Simulation summary

[r²SCAN with a full core hole] amorphous InGaZnO4 of low density (4.75 g/cm³), O atom (neighbours Ga at 1.88 Å (which has 4 O), Ga at 1.95 Å (4 O), Ga at 2.02 Å (4 O); 1.68 Å from the defect) at an O vacancy (charge +2; the missing O was bonded to 1 In and 2 Ga; nearest metals Ga at 1.9 Å, Ga at 2.0 Å, In at 2.4 Å, Ga at 3.3 Å and Ga at 3.5 Å), 1 eV broadening, energy scale calibrated to ZnO's measured peak (remark: such values missed their lab check; a learned potential made the glass): O K-edge absorption onset at a cross section of 0.25 Mb = 532.28 eV, center of mass of the O K-edge XAS spectrum between 528 and 548 eV = 538.72 eV, energy position of peak 1 of 2 in the O K-edge X-ray absorption near-edge structure = 535.0 eV, O K-edge photoabsorption peak location (no. 2 of 2) = 542.3 eV